r2SCAN+rVV10 predicts that Yb2MgI6 (P-31m, #162) has a density of 5.53 g/cm³, an energy above competing phases of 13 meV/atom and a cohesive energy of 3.23 eV/atom.
r2SCAN+rVV10 predicts that CaIn2Sb2 (P63/mmc, #194) has a volume of 31.7 Å³/atom.